Computed values

compound, symmetry, method, result
LiCu3Ti2O6, C2/m, r2SCAN+U, ion-clamped dielectric constant 6.27; lowest optical phonon frequency at Γ 19 cm⁻¹; maximum phonon frequency ω_max at Γ (with NAC) 773 cm⁻¹; lowest IR-active phonon frequency 124 cm⁻¹; static birefringence 2.04
CsLu4Ga3Sn2O15, "P3, #143", r2SCANh, ion-clamped dielectric constant 3.20; lowest optical phonon frequency at Γ 26 cm⁻¹; maximum phonon frequency ω_max at Γ (with NAC) 713 cm⁻¹
ZnAl3SiN5, "Cm, #8", DFT-r2SCAN, ion-clamped dielectric constant 4.55; lowest optical phonon frequency at Γ 150 cm⁻¹; maximum phonon frequency ω_max at Γ (with NAC) 1016 cm⁻¹; mean wavenumber of the polar vibrational modes 535 cm⁻¹
InSi2P, "Pca2_1, #29", DFT-r2SCAN, ion-clamped dielectric constant 11.24
La2NiTiO6, "P-1, #2", "HSE06, on the structure from r2SCAN+U", ion-clamped dielectric constant 4.93
Ge3SiS8, P-4, DFT-r2SCAN, ion-clamped dielectric constant 5.23; lowest optical phonon frequency at Γ 74 cm⁻¹; maximum phonon frequency ω_max at Γ (with NAC) 553 cm⁻¹; highest principal value of the static permittivity tensor ε(0) 8.8
LiCdTiNbO6, "Pc, #7", DFT-HSE06, ion-clamped dielectric constant 4.97; lowest optical phonon frequency at Γ 83 cm⁻¹; maximum phonon frequency ω_max at Γ (with NAC) 882 cm⁻¹
Li2ThWN4, "Pc, #7", DFT-r2SCAN, ion-clamped dielectric constant 5.80; lowest optical phonon frequency at Γ 53 cm⁻¹; maximum phonon frequency ω_max at Γ (with NAC) 893 cm⁻¹; mean wavenumber of the polar vibrational modes 196 cm⁻¹